DFT results

Within r2SCAN meta-GGA, a Si dangling bond (backed by two Si and one O) with B in place of the Si near the interface of HfSiO4 on Si(001) (0.6 Å into the Si from interface 2, the lower (001) face of Si against HfSiO4) (remark: one site in one model; not checked against measurements) is found to have a passivation reaction energy (negative if exothermic) exchanging atoms with α-rhombohedral B and Si (Fermi level at mid-gap of Si) of -0.37 eV.